{"formula": "Be₁₀N₂O₇", "sg": "R3m", "xc": "DD-RSH-CAM", "computed electronic band gap [eV]": 7.03}
{"formula": "BMgNaSe₃", "sg": "Pnma", "xc": "HSEsol", "computed electronic band gap [eV]": 2.87}
{"formula": "Cu₂O₇Sr₄", "sg": "P2₁/c", "xc": "r2SCAN+U", "computed electronic band gap [eV]": 1.12}
{"formula": "BGaGe₃O₁₂SiTl₂", "sg": "I4̄", "xc": "HSE06", "computed electronic band gap [eV]": 5.25}
{"formula": "Ba4Re6O19", "sg": "I23", "xc": "HSE06", "computed electronic band gap [eV]": 0.00}
{"formula": "calcite-type GaBO3", "sg": "R-3c", "xc": "HSE06", "computed electronic band gap [eV]": 6.25}
{"formula": "Sr2OCl2", "sg": "Ibam", "xc": "G0W0 with spin-orbit coupling", "computed electronic band gap [eV]": 5.83}
{"formula": "double perovskite strontium aluminum niobate", "xc": "HSE06", "computed electronic band gap [eV]": 4.52}